DFT results

C₄Pa₃Th in No. 123 by r2SCAN+rVV10 → formation energy -0.50 eV/atom